First-principles data

Si: the Si(001) surface with 1 N and 3 O added, structure 389457 by PBEsol -> ΔE vs. initial structure -4.87 eV